Calculated properties

Crystal, Space group, Case, Theory, Remark, Result
ordered TiNbSe₀.₅S₀.₅, "Imma, No. 74", -, r2SCAN+D3(BJ)-ATM, -, density of states within about 0.4 eV of the Fermi level 0.592 states/eV per atom
yttrium rhodium lead silicide Y₄Rh₄PbSi₃, "I4mm, No. 107", -, r2SCAN+SOC, -, formation energy -0.94 eV/atom
ZrAuAl5, P4/mmm, -, r2SCAN-L, -, volume 17.7 Å³/atom
Cd6HgTe7, R3m, -, PET-OMat-S (machine-learned potential), -, lowest optical phonon at the zone centre (negative if imaginary) 14.75 cm⁻¹; mean lattice thermal conductivity at 300 K 2.503 W/(m K); lattice thermal conductivity across the c axis at 300 K 2.535 W/(m K); lattice thermal conductivity along the c axis at 300 K 2.440 W/(m K); mean lattice thermal conductivity at 300 K with a single isotope of each element 2.527 W/(m K)
calcium iridium silver carbide Ca₂IrAgC, "P4/mmm, No. 123", -, r2SCAN, -, density of states within about 0.2 eV of the Fermi level 0.335 states/eV per atom
intermetallic PdNiCuGa, "I4̄m2, No. 119", -, PBEsol, -, bulk modulus 186 GPa
Ag₂GeMoN₄, "I4̄, No. 82", -, r2SCAN+rVV10, -, hole mass (harmonic mean over directions) 1.116 m_e
beryllium calcium oxide BeCa₂O₃, "Imm2, No. 44", -, r2SCAN, without LO-TO splitting, highest zone-center phonon 626 cm-1
barium zinc cadmium antimonide Ba₃ZnCdSb₄, "Cm, No. 8", -, SCAN+rVV10, -, volume 33.8 Å³/atom
intermetallic NbRh₅, "Cmmm, No. 65", +1.2% biaxial strain in the (001) plane, PET-OMAD-S (machine-learned potential), -, volume 14.2 Å³/atom
Ag3PS4, Pmn21, -, r2SCAN, -, formation energy -0.29 eV/atom
SrPbS2, R-3m, -, r2SCAN, -, formation energy -1.56 eV/atom